Computed values

HSE06 on r2SCAN geometries predicts that an In atom (with a share of the trapped electrons; neighbours O at 2.13, 2.21, 2.41 and 2.52 Å; nearest metal In at 2.87 Å; 5.37 Å from the defect) at interstitial H (charge -1; as a hydroxyl; nearest metals Ga at 2.3 Å, Zn at 2.6 Å, In at 2.7 Å, Ga at 2.7 Å and Ga at 3.0 Å) in amorphous indium gallium zinc oxide with an atomic ratio of In:Ga:Zn = 3:2:1 (remark: such values missed their lab check, which had only other elements; a learned potential made the glass; it may ionize in a larger cell; metals trap two of the electrons, and in HSE06 such forms are almost never as stable as charge +1; the sign means little, as η is near 1) has a ¹¹⁵In quadrupolar coupling constant C_Q of -253 MHz and an EFG asymmetry parameter η of 0.93.
rev-vdW-DF2 gives the reaction Rh(acac)3(g) + 3/2 chd(g) → Rh(s) + 3 Hacac(g) + 3/2 C6H6(g) (Hacac: acetylacetone (enol), acac: acetylacetonate, chd: 1,3-cyclohexadiene) (remark: this method missed its lab check, putting depositions too far uphill) a ΔE_el for the reaction of -1.11 eV, a free energy change of the reaction at 200 °C, 1 bar of each gas of -2.93 eV, a free energy change of the reaction at 300 °C, 1 bar of each gas of -3.27 eV and a free energy change of the reaction at 400 °C, 1 bar of each gas of -3.61 eV.
r2SCAN+rVV10 on rev-vdW-DF2 geometries predicts that an ordered monolayer of the carboxylic acid C12H24O3 (R-COOH → RCOO* + ½ H2, R = 11-hydroxyundecyl) on clean Pt(111) single-crystal surface (molecular coverage 5 nm⁻², 1 per periodic cell) (remark: not checked against measurements) has an energy change per molecule on reaction of the gas with the uncoated surface (negative if energy is released) of -1.34 eV and a work function Φ of the uncoated substrate of 5.84 eV.
a mean-field microkinetic model on optB88-vdW//rev-vdW-DF2 (worse than guessing on published processes) predicts that thermal ALD of CuAl on Al/Cu-terminated η2-CuAl(001) (axes b < c < a) from [Cu(Me-amd)]2, then AlH(CH3)2 (doses: 10 Pa for 2 s then 100 Pa for 10 s, with 5 s purges, Me-amd: N,N'-dimethylacetamidinate) (remark: this model missed its lab check; the window may not be saturated; growth from the precursor alone may be false; the precursor already loosens a ligand as it lands; the model has no sink for the precursor's carbon, so any that stays limits growth) has an onset temperature of the ALD window in a scan from 50 to 400 °C of 75 °C.
HSE06 on r2SCAN+rVV10 geometries gives (Sr, Sn) co-doped layered hexagonal GaN with 4.17% Sr and 4.17% Sn on the cation sites, layers held flat (0 GPa, Ga44Sr2Sn2N48 quasirandom supercell, single configuration) (remark: not checked against measurements) a total energy difference with respect to the wurtzite phase of 458.4 meV per formula unit.
r²SCAN predicts that a free-standing 4.06 nm thick (110) film of ScAl (Pm-3m) (17 atomic layers, 300 K, current along [001], by projection on atomic spheres) has a G_layer/G_total (ballistic, layer 1 from the top, Al/Sc) of 6.9 %, a G_layer/G_total (ballistic, layer 2 from the top, Al/Sc) of 7.3 %, a G_layer/G_total (ballistic, layer 3 from the top, Al/Sc) of 5.6 %, a G_layer/G_total (ballistic, layer 4 from the top, Al/Sc) of 4.6 %, a G_layer/G_total (ballistic, layer 5 from the top, Al/Sc) of 5.4 % and a G_layer/G_total (ballistic, layer 6 from the top, Al/Sc) of 5.6 %.
r²SCAN predicts that diffusion of the Si vacancy along the coincidence interface of tetragonal MoSi2(110) with Ti-terminated TiN(111) (matched at 4:9 surface cells, rotated by 0.1°, TiN strained by 0.9% and 0.6%) (remark: this method missed its lab check; an idealized interface) has a segregation energy of the defect from the MoSi2 lattice interior (negative = trapped at the boundary) of -1.02 eV.
r2SCAN+rVV10 predicts that the reaction HF(g) → F(surface) + 1/2 H2(g) on F adsorbed on clean W(100), coverage 7.5 nm⁻² (lateral cell area of 0.80 nm²) (remark: this method missed its lab check; r2SCAN+rVV10's magnetism here may be an artefact) has a mean ΔE_rxn from zero up to this coverage of -1.99 eV.
DD-PBE0 on HSE06 geometries gives an O vacancy neighboring Hf-site Ti (V(O)–Ti(Hf)) in zircon-type hafnium orthosilicate (charge -1, spin 1/2, about Cs symmetry, nucleus: Hf with 7 O at 2.09 to 2.27 Å, 3.63 Å from the atom with the most spin) a Voronoi spin population of the atom of -0.001 electrons.
r2SCAN on HSE06 geometries gives Ca on Ga's site next to a vacancy of O in β-Ga2O3 (C2/m) (charge +3, spin 1, on the Ga site with 4 O at a mean 1.84 Å and the O site with 3 Ga at a mean 1.91 Å, about C1 symmetry, nucleus: O with 2 Ga at 1.91 to 2.07 Å and 1 Ca at 2.37 Å, with the most spin, mean of 2 alike) a ¹⁷O nuclear quadrupole coupling e²Qq/h of -10.7 MHz and a Voronoi spin population of the atom of 0.748 electrons.
binary-encounter-Bethe (BEB) theory on Hartree-Fock orbitals with an ωB97M-V threshold gives gaseous GaMe2(vinyl) (name: dimethyl(vinyl)gallium) (remark: not checked against measurements) an ionization rate constant K_iz for Maxwellian electrons at T_e = 2 eV of 4.4e-16 m³/s and an ionization rate constant K_iz for Maxwellian electrons at T_e = 3 eV of 3.3e-15 m³/s.
B2GP-PLYP-D3(BJ)//ωB97X-D3(BJ) predicts that the gas-phase dissociative electron attachment e⁻ + NbCl4(NHtBu) → NbCl4⁻ + NHtBu (remark: not checked against measurements) has a thermodynamic threshold (T = 0 K) of 0.39 eV.
r²SCAN predicts that AlP:Te (F-43m, N_Te = 7.6×10²⁰ cm⁻³, 3.12% of P sites) (periodic charge-neutral doping, pristine r2SCAN lattice constants, SOC not included) (remark: the same calculation in HSE06 missed its lab check; the Fermi level is uncertain) has a Fermi level relative to the valence band maximum of 2.240 eV.
ωB97M-V/SMD//B3LYP-D4 gives the wet-etch step in which HBr in water breaks the Ga-As bond of the GaAs cluster model GaCl2(H2O)-AsH2 (via initial addition of the incoming ligand to the metal, 1 M etchant as a preformed complex, 3 added explicit waters) (remark: this method missed its lab check; includes the metal's uptake of water; the metal may hold too few waters) an electronic energy of the first transition state relative to the separated reactants (Ga-Br forms, Ga-O breaks and H transfer) of -7.3 kJ/mol, an electronic energy of INT1 (scissile bond intact, new group other than water bound to the metal) relative to the isolated reactants of -61.2 kJ mol⁻¹ and an electronic energy of TS2 (H transfer) relative to the separated reactants of -6.9 kJ mol⁻¹.
DD-r2SCAN gives a Ga vacancy neighboring Ga-site Sn (V(Ga)–Sn(Ga)) in ZB gallium(III) arsenide (μ_tot(q = 0) = 2 μB, μ_tot(q = -1) = 1 μB) (remark: such values missed their lab check) a classical (Franck-Condon) emission energy for radiative electron capture at charge 0 of 0.88 eV, a vertical excitation energy from the defect level to the CBM, initial charge state -1 of 1.13 eV, a photon energy of vertical emission on hole capture at charge -1, if radiative of 0.22 eV and a vertical optical ionization energy, hole to the valence band, initial charge state 0 of 0.47 eV.
r²SCAN predicts that Si diffusion along the coincidence interface of W(001) with TiN(001) (commensurate 8:9 interface supercell, rotated 45°, TiN strained -0.2%/-0.2%) (remark: this method missed its lab check; an idealized interface) has a Q along [010] (formation + migration) of 3.57 eV, a Q along [-100] (formation + migration) of 3.46 eV, an activation energy in the easiest direction minus the bulk value of -1.79 eV and a ΔQ + E_seg for the direction of lowest activation energy, with ΔQ = Q_gb − Q_bulk of -3.70 eV.